{"formula": "ordered In0.5Ga0.5N", "sg": "P3m1", "xc": "PBE", "lowest optical phonon at the zone centre (negative if imaginary) [cm⁻¹]": 65.73}
{"formula": "ordered ZrI1.5Br1.5", "sg": "Pm", "xc": "PET-OMat-S+D3(BJ) (machine-learned potential)", "lowest optical phonon at the zone centre (negative if imaginary) [cm⁻¹]": 46.72}
{"formula": "Li3Hf2Ir3B", "sg": "R3m", "xc": "PET-OMat-S (machine-learned potential)", "lowest optical phonon at the zone centre (negative if imaginary) [cm⁻¹]": 70.61}
{"formula": "WP", "sg": "P-6m2", "case": "+3% biaxial strain in the (0001) plane", "xc": "PET-OMat-S (machine-learned potential)", "lowest optical phonon at the zone centre (negative if imaginary) [cm⁻¹]": 328.1}
{"formula": "Ba2SrPbO", "sg": "P4/mmm", "case": "+2.4% biaxial strain in the (001) plane", "xc": "PBE", "lowest optical phonon at the zone centre (negative if imaginary) [cm⁻¹]": 34.12}
{"formula": "CsCl-type PdLi", "sg": "Pm-3m", "case": "+2% biaxial strain in the (001) plane, other dimensions held", "xc": "PET-OMAD-S (machine-learned potential)", "lowest optical phonon at the zone centre (negative if imaginary) [cm⁻¹]": 363.9}
{"formula": "Al3As2Sb", "sg": "I-4m2", "xc": "PBE+D3", "lowest optical phonon at the zone centre (negative if imaginary) [cm⁻¹]": 70.27}
{"formula": "ordered Cd0.5Hg0.5Te", "sg": "P3m1", "case": "-3% uniaxial strain along [11-20]", "xc": "LDA", "lowest optical phonon at the zone centre (negative if imaginary) [cm⁻¹]": 23.11}
{"formula": "Sn", "sg": "Cmcm", "xc": "PET-OMAD-S (machine-learned potential)", "lowest optical phonon at the zone centre (negative if imaginary) [cm⁻¹]": 13.64}
{"formula": "MnNiGeSn", "sg": "F-43m", "xc": "PET-OMat-S (machine-learned potential)", "lowest optical phonon at the zone centre (negative if imaginary) [cm⁻¹]": 64.39}
{"formula": "ordered Sc0.75Al0.25N", "sg": "P4/mmm", "xc": "r2SCAN", "lowest optical phonon at the zone centre (negative if imaginary) [cm⁻¹]": -89.32}
{"formula": "ordered AlP0.5As0.5", "sg": "P-4m2", "case": "+2.4% biaxial strain in the (001) plane", "xc": "PBE", "lowest optical phonon at the zone centre (negative if imaginary) [cm⁻¹]": 124.4}
{"formula": "CaC2-I", "xc": "PBE", "lowest optical phonon at the zone centre (negative if imaginary) [cm⁻¹]": 213.7, "mean electronic relative permittivity": 3.956}
{"formula": "Ni7Ru", "sg": "Im-3m", "xc": "SevenNet-l3i5 (machine-learned potential)", "lowest optical phonon at the zone centre (negative if imaginary) [cm⁻¹]": -91.01}
{"formula": "NbS2", "case": "2D slab, +6% biaxial strain in its plane", "xc": "MACE-MPA-0 (machine-learned potential)", "lowest optical phonon at the zone centre (negative if imaginary) [cm⁻¹]": 150.7}
{"formula": "La2GeSiO7", "sg": "Cm", "xc": "SevenNet-0+D3(BJ) (machine-learned potential)", "lowest optical phonon at the zone centre (negative if imaginary) [cm⁻¹]": 55.19}
{"formula": "Sn4SSeTe2", "sg": "P2/m", "xc": "PBE", "lowest optical phonon at the zone centre (negative if imaginary) [cm⁻¹]": -62.66}
{"formula": "Mg2LaTe3F", "sg": "P-6m2", "case": "+2.4% biaxial strain in the (0001) plane", "xc": "PBEsol", "lowest optical phonon at the zone centre (negative if imaginary) [cm⁻¹]": 62.10}
{"formula": "Lu2AlGaO6", "sg": "Cm", "xc": "MACE-MPA-0 (machine-learned potential)", "lowest optical phonon at the zone centre (negative if imaginary) [cm⁻¹]": -28.95}
{"formula": "HfSe3", "case": "2D slab", "xc": "WC", "lowest optical phonon at the zone centre (negative if imaginary) [cm⁻¹]": 39.48}
{"formula": "LaLuAl2O6", "sg": "P4/nbm", "xc": "MACE-MPA-0 (machine-learned potential)", "lowest optical phonon at the zone centre (negative if imaginary) [cm⁻¹]": -178.4}
{"formula": "InS", "case": "sheet", "xc": "PBEsol", "lowest optical phonon at the zone centre (negative if imaginary) [cm⁻¹]": 44.34}
{"formula": "CSi3", "sg": "P3m1", "case": "-0.5% uniaxial strain along [0001]", "xc": "Tersoff (force field)", "lowest optical phonon at the zone centre (negative if imaginary) [cm⁻¹]": 200.6}
{"formula": "Ga2AlP3", "sg": "I-4m2", "case": "-1.5% biaxial strain in the (001) plane", "xc": "MACE-MPA-0 (machine-learned potential)", "lowest optical phonon at the zone centre (negative if imaginary) [cm⁻¹]": 89.63}